Simulation summary

1. ZrO$_2$ (polar orthorhombic, No. 29) doped with Y and Ta on 6.25% and 6.25% of the cation sites respectively, zero stress, single Zr$_{28}$Y$_2$Ta$_2$O$_{64}$ SQS, lowest-energy unconstrained switching path found, 32 f.u. reversed: r²SCAN (remark: not checked against measurements) transition-state energy for polarization switching, relative to the initial polar state 30.3 meV per formula unit
2. wurtzite AlN with Cr on 25% of the cation sites, stress-free, one quasi-random Al36Cr12N48 cell, uniform polarization reversal through the layered hexagonal structure: r2SCAN+rVV10 (remark: not checked against measurements; a structure has almost no gap, so the k-mesh may be too coarse; an electronic state is unsure) transition-state energy for polarization switching, relative to the initial polar state 74.9 meV per formula unit, end-point energy difference of the switching path (final minus initial) at fixed dopant arrangement 0.1 meV per formula unit